DFT (r2SCAN) predicts that a neutral In_Sb center (site 3 of 3) in indium aluminum antimonide In₃Al₂Sb₅ (Cm, monoclinic) (30-atom cell, chemical potentials of the pure elements) has an E_f of 1.97 eV.